r2SCAN predicts that UZrN2 [R-3m, rhombohedral] has a density of states at the Fermi energy including spin-orbit interaction of 0.42 per eV per atom.
r2SCAN gives Ag4Au3In [Immm, orthorhombic] a density of states at the Fermi energy including spin-orbit interaction of 0.25 per eV per atom.
r2SCAN gives LaAu4Ge2 [Cmmm, orthorhombic] a density of states at the Fermi energy including spin-orbit interaction of 0.30 per eV per atom.
r2SCAN predicts that RhPd2PtGe2 [Pmc21, orthorhombic] has a density of states at the Fermi energy including spin-orbit interaction of 0.25 per eV per atom.
r2SCAN predicts that CaPt2In [P63/mmc, hexagonal] has a density of states at the Fermi energy including spin-orbit interaction of 0.41 per eV per atom.
r2SCAN predicts that CaLa2CoSn [P4/mmm, tetragonal] has a density of states at the Fermi energy including spin-orbit interaction of 0.51 per eV per atom.
r2SCAN predicts that Sc6Ge2SiTe3 [C2/m, monoclinic] has a density of states at the Fermi energy including spin-orbit interaction of 0.14 per eV per atom.
r2SCAN gives Na4PaO5 [I4/m, tetragonal] a density of states at the Fermi energy including spin-orbit interaction of 0.24 per eV per atom.
r2SCAN gives Co3GeSb5 [P2/m] a density of states at the Fermi energy including spin-orbit interaction of 0.12 per eV per atom.
r2SCAN predicts that LaZrAu2Ga2 [P-6m2, hexagonal] has a density of states at the Fermi energy including spin-orbit interaction of 0.60 per eV per atom.
r2SCAN gives Mg5Pd2Sn2 [Cmce, orthorhombic] a density of states at the Fermi energy including spin-orbit interaction of 0.41 per eV per atom.
r2SCAN predicts that Ta5Mo4 [I4/mmm] has a density of states at the Fermi energy including spin-orbit interaction of 0.64 per eV per atom.
r2SCAN predicts that Y6GaSn2 [P-62m, hexagonal] has a density of states at the Fermi energy including spin-orbit interaction of 0.41 per eV per atom.
r2SCAN predicts that Ir3ZnB2 [Pmma, orthorhombic] has a density of states at the Fermi energy including spin-orbit interaction of 0.29 per eV per atom and a binding energy per atom relative to free atoms (SOC included) of 5.77 eV atom⁻¹.
r2SCAN gives LaPd2Sn2 [P21/m] a density of states at the Fermi energy including spin-orbit interaction of 0.53 per eV per atom.
r2SCAN gives Pt8Ga2Sb [C2/m, monoclinic] a density of states at the Fermi energy including spin-orbit interaction of 0.48 per eV per atom.
r²SCAN+rVV10 predicts that AgIn2Bi [R3m] has a density of states at the Fermi energy including spin-orbit interaction of 0.38 per eV per atom.
r2SCAN predicts that HfTaNb2 [P4/mmm] has a density of states at the Fermi energy including spin-orbit interaction of 1.47 per eV per atom and a binding energy per atom relative to free atoms (SOC included) of 6.50 eV atom⁻¹.
r2SCAN predicts that YMg11Au [C2/m, monoclinic] has a density of states at the Fermi energy including spin-orbit interaction of 0.36 per eV per atom.
r2SCAN gives Nb4AuC2 [Cmcm] a density of states at the Fermi energy including spin-orbit interaction of 0.42 per eV per atom.
r2SCAN gives Y3Ag4SnS8 [R-3m, rhombohedral] a density of states at the Fermi energy including spin-orbit interaction of 0.09 per eV per atom.
r²SCAN+rVV10 predicts that Tl2Np2TiS6 [C2/m, monoclinic] has a density of states at the Fermi energy including spin-orbit interaction of 0.16 per eV per atom.
r2SCAN predicts that BaCu6Sn2 [P4/mmm] has a density of states at the Fermi energy including spin-orbit interaction of 0.33 per eV per atom.
r2SCAN predicts that CaMg2AgAu4 [R-3m, rhombohedral] has a density of states at the Fermi energy including spin-orbit interaction of 0.29 per eV per atom.